BiSr3O6 [R-3, No. 148] was studied in DFT (LDA) (remark: doubtful: it includes the strain energy of another functional's geometry), where its enthalpy of formation equals -2.33 eV/atom.
Within DFT (r2SCAN), a neutral missing barium atom (site 2 of 2) in Ti2HfBa3O9 [P-3m1, No. 164] (30-atom supercell, referenced to the pure elements) is found to have a defect formation enthalpy ΔHf of 9.66 eV.
the (010) Rh5VTi6 surface [Cmmm, No. 65] (slab thickness = 19.3 Å) was studied in DFT (r2SCAN), where its density of states within about 0.2 eV of the Fermi energy equals 0.735 states/eV per atom.
Within DFT-PBEsol, Ni4PtFeMn2 [P-1, No. 2] is found to have a calculated electronic band gap of 0.00 eV.